monoclinic ZrF4 in P21/c, point defect Vac(F), site 4e at 0.14 0.66 0.52
functional: HSE06 hybrid DFT
transition level above valence band (+1/0): 7.20 eV
transition level below conduction band (+1/0): 0.64 eV

monoclinic Ti5TaC4 (001) in C2/m, outermost layer a half-occupied layer of Ti, subsurface Ti and C
functional: r2SCAN meta-GGA
tensile surface stress averaged over directions: 0.2 N/m

monoclinic BaSn2O2(OH)2 (100) in P21/m, outermost layer O, subsurface H
functional: r2SCAN+rVV10
tensile surface stress averaged over directions: 0.0 N/m

2H-AlN, Vac(Al)-Ca(Al) pair
functional: PBE0
remark: Ca_Al–v_Al(+2) can rearrange into a lower defect; the host may rearrange around Ca_Al–v_Al(+2); Ca_Al–v_Al can rearrange into a lower defect; v_Al can rearrange into a lower defect
binding energy (positive if they attract) (Ca_Al(+1) + v_Al(+1) → Ca_Al–v_Al(+2)): 2.06 eV

orthorhombic ScNbO4 in Pnc2, point defect Cl(O), site 4c at 0.19 0.21 0.29
functional: r2SCAN with HSE06 band edges
remark: further charges may be stable
emission width at 300 K (hole capture at charge 0): 0.63 eV

enargite-type Cu3PSe4, point defect Vac(Se), site 4b at 0.24 0.66 0.62, in the growth that favours it most
functional: r2SCAN with HSE06 band edges
remark: further charges may be stable
formation energy with Fermi level at valence band top (charge 0): 1.23 eV

hexagonal LaMgCu2 in P63/mmc, point defect Vac(Mg)^{×}, Mg-rich
functional: r2SCAN meta-GGA
unrelaxed formation energy: 1.62 eV

monoclinic Li2SnS3 (101) in C2/c, outermost layer Li2SnS3, subsurface Li2SnS3, from the bulk band edges
functional: HSE06 hybrid DFT
ionization potential: 6.42 eV

tetragonal Ca2Pt4Ga3Al (101) in P-4m2, outermost layer 2 Ca, subsurface PtAl
functional: r2SCAN meta-GGA
work function: 2.57 eV

orthorhombic SrLaAgSe2S in Cmcm, point defect Y(Sr), in the growth that favours it most
functional: r2SCAN+rVV10 with HSE06 band edges
formation energy with Fermi level in mid gap: 1.21 eV

orthorhombic TiTa2C3 (011) in Immm, outermost layer a half-occupied layer of Ti, subsurface C
functional: r2SCAN meta-GGA
work function: 2.71 eV

Rb2PuO2Cl4 in C2/m, (001) surface, ending in Rb over O, from the bulk band edges
functional: HSE06 hybrid DFT
ionization potential: 7.22 eV